Computed values

Formula & Space group & Method & Result \\
\hline
C6H4CuN5 & P-1 & r2SCAN+rVV10 & hole density of states mass 10 m_e; effective density of valence states at 300 K 8.5e+20 per cm³; distance to the next valence band 0.03 eV \\
LiAgUTe3 & Cmcm & r2SCAN+rVV10 & hole density of states mass 4.7 m_e; effective density of valence states at 300 K 2.6e+20 per cm³; distance to the next valence band of its spin 0.00 eV \\
YTeBr & Pmmn & r2SCAN+rVV10 & hole density of states mass 1.0 m_e; effective density of valence states at 300 K 2.6e+19 per cm³; distance to the next valence band 0.48 eV \\
C7H7CaNO6 & C2/c & r2SCAN+rVV10 & hole density of states mass 11 m_e; effective density of valence states at 300 K 8.6e+20 per cm³; distance to the next valence band 0.00 eV \\
C$_{8}$H$_{4}$MnO$_{4}$ & P2/c, No. 13 & r2SCAN+rVV10 & hole density of states mass 11 m_e; effective density of valence states at 300 K 8.8e+20 per cm³; distance to the next valence band of its spin 0.00 eV \\
BiPaTe$_{4}$ & P2/m, No. 10 & r2SCAN+rVV10 & hole density of states mass 3.4 m_e; effective density of valence states at 300 K 1.5e+20 per cm³; distance to the next valence band 0.13 eV \\
MgV3I8 & C2/m & r2SCAN+U+rVV10 & hole density of states mass 6.3 m_e; effective density of valence states at 300 K 4e+20 per cm³; distance to the next valence band of its spin 0.04 eV \\